Computed values

Co2AlB (Fm-3m)
functional: r²SCAN
magnetic moment per atom: 0.00 Bohr magnetons per atom

hexagonal TmNi₂Be₃ (P6/mmm, #191)
functional: GGA-PBE
bulk modulus B0: 127 GPa